{"compound": "Si2Cl6 adsorbed on bare β-Ga2O3(010)", "system": "coverage 0.73 per nm², intact", "method": "r²SCAN+rVV10", "remark": "not checked against measurements; partly dissociated, with a bond stretched by over 18%; the surface is metastable, as it has a lower form; at best metastable, as a reacted form is lower in r2SCAN+rVV10", "adsorption energy (negative if bound) [eV]": -3.07}
{"compound": "gaseous MoHCl3(PMe3)2", "method": "PBE0-D3(BJ)", "energy of the broken-symmetry singlet relative to the triplet [kJ/mol]": 25.4}